The reaction TiBr4 → TiBr4* (between the inhibitors) at a full inhibitor layer of (dimethylamino)trimethylsilane (bound by SiMe3(NMe2) → SiC5H14N* + ½ H2; 1.9 per nm²) on pristine Ru(0001) (1.57 nm² supercell, gas pressure 10 Pa) was studied in transition-state theory on rev-vdW-DF2//r2SCAN+rVV10 (remark: not checked against measurements; from a constrained structure, not a true saddle; the adsorbed precursor is ionized, so this holds only at about one per cell; the inhibitors move aside, over an unknown barrier; the top may be a constrained point on the way into the layer; with estimated vibrations), where its Arrhenius activation energy for reaction from the adsorbed state (400 °C) equals 0.09 eV, its log10 of the forward rate constant from the adsorbed state (s⁻¹) at 400 °C equals 12.2 and its log10 of the forward turnover frequency in s⁻¹ at 400 °C, neglecting the reverse reaction equals 3.1.
The reaction [C4H9S]* + WF6 → F* + [C4H9S]WF5 at a full inhibitor layer of butanethiol (bound by BuSH → C4H9S* + ½ H2; 5.6 per nm²), less one molecule per cell, on clean TiN(100) (1.78 nm² supercell, gas pressure 10 Pa) was studied in transition-state theory on rev-vdW-DF2//r2SCAN+rVV10 (remark: not checked against measurements; from a constrained structure, not a true saddle; other bonds change too; the reference layer relaxed to a lower form; the top may be a constrained point on the way into the layer; with estimated vibrations), where its base-10 logarithm of the per-site net rate in s⁻¹ at 250 °C, assuming no competing reactions equals -4.9, its base-10 logarithm of the per-site net rate in s⁻¹ at 400 °C, assuming no competing reactions equals -4.0 and its base-10 logarithm of the per-site net rate in s⁻¹ at 550 °C, assuming no competing reactions equals -3.4.
Within transition-state theory on HSE06-D3(BJ)//r2SCAN+rVV10, the reaction [C4H9S]* + ZrCp(NMe2)3 → NMe2* + [C4H9S]Zr(C5H5)(NMe2)2 (ZrCp(NMe2)3 = (cyclopentadienyl)tris(dimethylamido)zirconium) at a full inhibitor layer of butanethiol (bound by BuSH + OH* → C4H9S* + H2O; 3.3 per nm²) on amorphous HfO<sub>2</sub> with 6.7×10¹⁴ OH/cm² (1.19 nm² supercell, gas pressure 10 Pa) (remark: not checked against measurements; from a constrained structure, not a true saddle; one patch of a glass that a learned potential made; with estimated vibrations) is found to have an Arrhenius activation energy for reaction from the adsorbed state (250 °C) of 1.38 eV, a log10 of the forward rate constant from the adsorbed state (s⁻¹) at 250 °C of -3.6, a common logarithm of the rate coefficient for the reverse process (per second) at 250 °C of 3.0 and a log10 of the reaction probability per surface collision at 250 °C of -15.7.
The reaction [C4H12NSi]* + RuCpEt(CO)2 → [C4H12NSi]Ru(C5H5)Et(CO)* + CO (RuCpEt(CO)2 = dicarbonyl(cyclopentadienyl)(ethyl)ruthenium) at a full inhibitor layer of bis(dimethylamino)dimethylsilane (bound by SiMe2(NMe2)2 + H* → SiC4H12N* + C2H7N; 2.1 per nm²) on amorphous SiO<sub>2</sub> with 4.1×10¹⁴ OH/cm² (in-plane cell area 1.45 nm²) was studied in r2SCAN+rVV10 (remark: not checked against measurements; one patch of a glass that a learned potential made; the slab has a lower form), where its ΔE<sub>r</sub> for forming the adsorbed products from the non-interacting reactants equals 0.96 eV and its ΔE<sub>rxn</sub> (separated reactants → separated products) equals 1.14 eV.